Simulation summary

formula  space group  functional  result
orthorhombic ordered Bi$_2$Se$_{1.5}$S$_{1.5}$  Pmc2$_1$  r2SCAN+rVV10  mean onsite force constant of the bismuth atoms 90 N/m; mean onsite force constant of the selenium atoms 87 N/m; mean onsite force constant of the sulfur atoms 82 N/m
monoclinic BaCaSbF$_7$  P2$_1$/c  r²SCAN  mean onsite force constant of the barium atoms 92 N/m; mean onsite force constant of the calcium atoms 136 N/m; mean onsite force constant of the antimony atoms 275 N/m; mean onsite force constant of the fluorine atoms 78 N/m
monoclinic Cu$_3$MnSe$_2$S$_2$  C2  r²SCAN  mean onsite force constant of the copper atoms 86 N/m; mean onsite force constant of the manganese atoms 145 N/m; mean onsite force constant of the selenium atoms 117 N/m; mean onsite force constant of the sulfur atoms 132 N/m
monoclinic FeAu$_3$O$_6$  C2/m  r2SCAN+U  mean onsite force constant of the iron atoms 219 N/m; mean onsite force constant of the gold atoms 465 N/m; mean onsite force constant of the oxygen atoms 254 N/m
double perovskite Sr$_2$ErRuO$_6$  -  r²SCAN  mean onsite force constant of the strontium atoms 98 N/m; mean onsite force constant of the erbium atoms 273 N/m; mean onsite force constant of the ruthenium atoms 566 N/m; mean onsite force constant of the oxygen atoms 178 N/m
GaAl3N4  Cm  r²SCAN  mean onsite force constant of the gallium atoms 320 N/m; mean onsite force constant of the aluminum atoms 346 N/m; mean onsite force constant of the nitrogen atoms 337 N/m
C14H12Co3N2O12  P-1  r2SCAN+rVV10  mean onsite force constant of the nitrogen atoms 632 N/m; mean onsite force constant of the hydrogen atoms 249 N/m; mean onsite force constant of the cobalt atoms 179 N/m; mean onsite force constant of the carbon atoms 809 N/m; mean onsite force constant of the oxygen atoms 431 N/m
triclinic Ba$_2$Cu$_2$AlF$_{12}$  P$\bar{1}$  r²SCAN  mean onsite force constant of the barium atoms 77 N/m; mean onsite force constant of the copper atoms 316 N/m; mean onsite force constant of the aluminum atoms 361 N/m; mean onsite force constant of the fluorine atoms 117 N/m
CuPt-ordered InAs$_{0.5}$P$_{0.5}$  R3m  r2SCAN+rVV10  mean onsite force constant of the indium atoms 137 N/m; mean onsite force constant of the arsenic atoms 162 N/m; mean onsite force constant of the phosphorus atoms 157 N/m
orthorhombic Ba$_2$PtH$_6$  Cmce  r²SCAN  mean onsite force constant of the barium atoms 76 N/m; mean onsite force constant of the platinum atoms 314 N/m; mean onsite force constant of the hydrogen atoms 70 N/m
orthorhombic ordered Ba$_{0.5}$Sr$_{0.5}$Ga$_2$O$_4$  Imm2  r²SCAN  mean onsite force constant of the barium atoms 70 N/m; mean onsite force constant of the strontium atoms 124 N/m; mean onsite force constant of the gallium atoms 386 N/m; mean onsite force constant of the oxygen atoms 229 N/m
wülfingite (Zn(OH)$_2$)  -  r²SCAN  mean onsite force constant of the zinc atoms 196 N/m; mean onsite force constant of the oxygen atoms 372 N/m; mean onsite force constant of the hydrogen atoms 246 N/m